First-principles data

Formula  Case  Functional  Remark  Adsorption energy before reaction (negative if bound) [eV]  Reaction energy (from the separated reactants to the product) [eV]
F/Si(100)-(2×1) with F-Si-Si-F dimers  etch step (*Si)2(*SiF)SiF + ClF(g) → (*Si)(*SiF)SiF2 + *SiCl (ClF breaking the Si-Si back bond), A_cell = 1.18 nm²  rev-vdW-DF2//r2SCAN+rVV10  not checked against measurements  -0.26  -3.73